compound; space group; case; method; remark; result
PdSi; Pnma; MnP-type structure, axes b < a < c, in tension along [001], other stresses relaxed; r2SCAN; not checked against measurements; engineering strain corresponding to the ideal tensile strength 15 %
Al4Sb3As; P-43m; interstitial P, an ordered alloy, with the pure elements as reservoirs; r2SCAN+rVV10 with HSE06 band edges; "a lower state may be missing; not checked against measurements"; "defect formation enthalpy with the Fermi energy at midgap 2.15 eV; favored charge state for the Fermi level at the gap center -1 e"
Ni_i in amorphous LaAlO3; -; q = 0, cell-to-cell mean; HSE06 on r2SCAN geometries; "not checked against measurements; a learned potential made the glass"; barrier for 10 Å migration out of its deepest site 2.01 eV
(0001) surface of β-Si3N4 covered with NH2 (6.0 nm⁻²) and NH (6.0 nm⁻²); -; reaction N-H* + As(NMe2)3 → N-As(NMe2)2* + HNMe2 (first ligand exchange), in-plane supercell area of 1.50 nm²; transition-state theory on HSE06-D3(BJ)//r2SCAN+rVV10 with a ωB97M-V cluster correction; r2SCAN+rVV10 missed its lab check on barriers; "log10 of the rate constant (s⁻¹) for reaction from the adsorbed state at 100 °C -6.8; log10 of the rate constant (s⁻¹) for reaction from the adsorbed state at 200 °C -2.7; log10 of the rate constant (s⁻¹) for reaction from the adsorbed state at 300 °C -0.1; log10 of the rate constant (s⁻¹) for reaction from the adsorbed state at 400 °C 1.8"